Calculated properties

NbPdS2 (space group R-3m) / GGA-PBEsol / bulk resistivity at room temperature 43.8 μΩ-cm
HfTa2W3 (space group Cmm2), at the lattice parameters of TiTa2W3 / r²SCAN / bulk resistivity at room temperature 27.6 μΩ-cm
AgCu5 (space group P-62m) / r²SCAN / bulk resistivity at room temperature 2.9 μΩ-cm
Ti2VPd3Ge3 (space group Amm2) / GGA-PBEsol (remark: not the ground state; doubtful) / bulk resistivity at room temperature 126.0 μΩ-cm
MoRh3Ru3Ta (space group P-6m2) / r²SCAN / bulk resistivity at room temperature 18.5 μΩ-cm
HfTi3C2As2 (space group P3m1) / GGA-PBEsol / bulk resistivity at room temperature 36.4 μΩ-cm
HfV2Mo3 (space group Cmmm) / r²SCAN / bulk resistivity at room temperature 16.1 μΩ-cm
GaNbY (space group P4/nmm), at the lattice parameters of YNbSi / r²SCAN / bulk resistivity at room temperature 26.3 μΩ-cm
NbPt3 (space group P4/mmm) / GGA-PBEsol / bulk resistivity at room temperature 10.6 μΩ-cm
AuIn2Pd2 (space group P3m1) / GGA-PBEsol / bulk resistivity at room temperature 10.8 μΩ-cm
Ta5W3 (space group Cmmm) / r²SCAN / bulk resistivity at room temperature 11.5 μΩ-cm
ScAlSi (space group Cmcm) / r²SCAN / bulk resistivity at room temperature 16.4 μΩ-cm
CrB-type HfNi / GGA-PBEsol / bulk resistivity at room temperature 27.3 μΩ-cm
YRhC2 (space group Amm2) / r²SCAN / bulk resistivity at room temperature 48.6 μΩ-cm
GeNiZr (space group P63mc) / GGA-PBEsol (remark: doubtful) / bulk resistivity at room temperature 43.6 μΩ-cm
Ti3Mo3Au2 (space group R32) / r²SCAN (remark: doubtful) / bulk resistivity at room temperature 221.5 μΩ-cm